Computed values

Compound  Space group  Method  Incompressibility [GPa]
FeNi4  I4/m  r²SCAN  210